Computed values

DFT-r2SCAN gives RuAl2 in I4/mmm an a-axis lattice constant of 3.122 Å, a c-axis length of 8.437 Å, a density of 6.262 g/cc and a ⟨dNN⟩ of 2.584 Å. When RuAl2 (Fddd) is measured, the density is 6.206 g/cm³ (X-ray). DFT-PBEsol predicts that Co6Zn3SnPb2 in Immm has a net spin moment of 0.14 Bohr magnetons per atom. DFT-r2SCAN predicts that ZrCo2As2 in I4/mmm has a net spin moment of 0.29 Bohr magnetons per atom. mBEEF gives Rb2Mg2PAs in P4mm a V/N of 27.9 Å3/atom.